{"formula": "Mg₂ScZn (100)", "sg": "I4/mmm", "case": "9.0 Å film", "xc": "hybrid DFT (HSE06)", "DOS within ~0.2 eV of E_F [states/eV per atom]": 0.479}
{"formula": "Nb₃Pd₂ (101)", "sg": "I4/mmm", "case": "5.5 Å film", "xc": "DFT-PBEsol", "calculated energy band gap [eV]": 0.00}
{"formula": "Rb₂PBr₅", "case": "(100) film, about 12 Å thick (on the ordered crystal's own axes), with I for the outermost Br", "xc": "hybrid DFT (HSE06)", "E_vac − E_VBM [eV]": 6.26}
{"formula": "ZrMo3Hf2Ta2C4N4", "sg": "C2/m", "xc": "DFT (r2SCAN)", "avg. distance from Zr to its 6 NNs [Å]": 2.259, "avg. distance from Mo to its 6 NNs [Å]": 2.256}
{"formula": "Ta₅Mo₃", "sg": "Pmm2", "case": "W(Mo) (next to 2 Mo and 6 Ta), 1 in 12", "xc": "TM", "remark": "doubtful: it includes the strain energy of another functional's geometry", "substitution energy [eV]": 0.17}
{"formula": "LaAl₂Ge₂", "case": "(11-20) film, about 8 Å thick, with Sr for the outermost La", "xc": "DFT-PBEsol", "electron work function [eV]": 3.39}
{"formula": "Y₃Pd₂Ga", "sg": "P4/mmm", "xc": "SevenNet-l3i5 (machine-learned potential)", "C44 [GPa]": 13.68, "isotropic Poisson ratio (VRH)": 0.403, "longitudinal sound velocity v_l (polycrystalline) [km s⁻¹]": 3.940, "transverse elastic wave velocity in the polycrystal [km s⁻¹]": 1.591, "Debye temperature (elastic) [K]": 190.6}
{"formula": "Sc₃FeC₃", "sg": "Cmcm", "case": "Os(Fe), 1 in 4", "xc": "hybrid DFT (HSE06)", "DOS within ~0.4 eV of E_F [states/eV per atom]": 0.204, "spin polarisation of the electronic states near the Fermi level [%]": 31.07, "M_tot per cell [μ_B]": 9.861, "maximum site-projected spin moment [μ_B]": 2.946}